LiSbS2 [Fdd2, no. 43]; DFT (r2SCAN); electron mass in the lightest direction: 0.21 mₑ; electron mass in the heaviest direction: 1.36 mₑ; density-of-states mass of the electrons: 1.01 mₑ; electrons' distance to the next band at their edge: 0.00 eV; electrons' least distance to the next band, among the states near their edge: 0.00 eV; hole mass in the lightest direction: 0.14 mₑ
NaK3Rb4O4 [P-43m, no. 215]; DFT (r2SCAN); density: 3.35 g/cm³; energy above competing phases: 43 meV/atom; cohesive energy: 2.59 eV/atom
BeLi6O4 [P63mc, no. 186], temperature: 300, bands: hse06, carriers: holes, doping: 19; strained cells' stresses (r²SCAN); longitudinal modulus, as AMSET was given it: 185 GPa
Tl2SnCl4F2 [C2/m]; r²SCAN+rVV10; volume: 24 Å³/atom
HfRb2P2 [Ibam, no. 72]; DFT (r2SCAN); computed least direct gap: 1.15 eV
NbTl3O4 [I-43m, no. 217]; DFT (r2SCAN); formation energy: -1.6 eV/atom
CdMg3O4 [Cmmm, no. 65]; DFT (r2SCAN); electron effective mass: 0.32 m_e
Mg3N [P63/mmc]; DFT (r2SCAN); magnetic moment: 0.0 μB/atom
InSbO3 [Pnma], temperature: 300; Boltzmann equation in PET-MAD, on a structure that the potential relaxed and DFT didn't; share of the lattice thermal conductivity that is tunnelling between modes at 300 K by the Boltzmann equation in a learned potential: 6 %; share of the heat-carrying phonons' scattering that is by four-phonon collisions at 300 K by the Boltzmann equation in a learned potential: 4 %; free path beyond which half of the heat is carried at 300 K by the Boltzmann equation in a learned potential: 28.9 nm
Nb17SmO44 [I-4, no. 82]; DFT (r2SCAN) (remark: 4f levels left out); computed least direct gap: 2.70 eV
Ga8Rh3Yb3 [Immm, no. 71]; DFT (r2SCAN); density: 9.25 g/cm³; energy above competing phases: 42 meV/atom; cohesive energy: 3.92 eV/atom; states at Fermi level: 0.72 per eV per atom
Mg3B4 [Immm, no. 71]; anisotropic Eliashberg theory in PBEsol; superconducting temperature by anisotropic Eliashberg theory: 0.0 K
Sn2La3Na3Se8 [C2, no. 5]; hybrid DFT (HSE06); volume: 28 Å³/atom
Rb2Se3 [Cmc21, no. 36]; DFT (r2SCAN); computed band gap: 1.0 eV
SnCa2I6 [R-3, no. 148]; r²SCAN+rVV10; density: 4.38 g/cm³; energy above competing phases: -1 meV/atom; cohesive energy: 3.25 eV/atom
Al2Be2Y [P4/nmm, no. 129]; DFT (r2SCAN); formation energy: -0.3 eV/atom
Al3NiMgY [Cmcm, no. 63]; DFT (r2SCAN); magnetic moment: 0.0 μB/atom
LaCuSi [P63/mmc]; DFT (r2SCAN); density: 5.93 g/cm³; energy above competing phases: -41 meV/atom; cohesive energy: 4.83 eV/atom; states at Fermi level: 0.29 per eV per atom
Y3C3SBr [C2/m, no. 12]; r²SCAN+rVV10; magnetic moment: 0.0 μB/atom
KCuZrSe3 [Cmmm]; a calculation of effective masses (r²SCAN on HSE06's structure, without spin-orbit coupling) (remark: or more); hole mass in the heaviest direction: 50 mₑ
Sb2AsS2 [C2/m]; optB86b-vdW; magnetic moment: 0.0 μB/atom
Sr5In3 [I4/mcm]; r²SCAN+rVV10; highest plasma frequency of any direction: 2.11 eV; difference between the highest and the lowest plasma frequency: 0.15 eV
CsHf(OH)5 [P-1]; DFT (r2SCAN); formation energy: -1.8 eV/atom
Ca4HF7 [Pm, no. 6]; DFT (r2SCAN); computed band gap: 6.1 eV
ZnGe4S5 [P3m1, no. 156]; r²SCAN+rVV10; magnetic moment: 0.0 μB/atom
InMgAgI6 [R3, no. 146]; r²SCAN+rVV10; hole mass in the heaviest direction: 4.06 mₑ; density-of-states mass of the holes: 11.34 mₑ; holes' distance to the next band at their edge: 0.28 eV; holes' least distance to the next band, among the states near their edge: 0.00 eV
AlMo3Si5 [C2, no. 5]; r²SCAN, from the Fermi surface; mean plasma frequency: 2.57 eV
RaSn2P2 [P42mc], temperature: 300; DFT (r2SCAN); share of the heat-carrying phonons' scattering that is by four-phonon collisions at 300 K by the Boltzmann equation in r2SCAN: 20 %; free path beyond which half of the heat is carried at 300 K by the Boltzmann equation in r2SCAN: 7.6 nm
TaMoS4 [Pm]; r²SCAN with spin-orbit coupling; mean spin splitting at the Fermi level in r2SCAN: 126 meV
AlHgF4 [C2/m, no. 12]; hybrid DFT (HSE06); magnetic moment: 0.0 μB/atom
ZrTi2O6 [Pbcn]; r²SCAN with independent particles and HSE06's gap, at 589 nm; birefringence at 589 nm, if that lies below the direct gap: 0.166; refractive index at 589 nm, if that lies below the direct gap: 2.36
LiNbO3-type magnesium titanate [R3c, no. 161]; DFT-PBEsol; least principal strain coefficient in a field along the polar axis: -0.7 pC/N; largest coupling of a shear thickness vibration: 27.4 %; largest transverse coefficient e31,f of a clamped film: 2.37 C/m²; largest harvesting figure e31,f²/ε: 21.3 GPa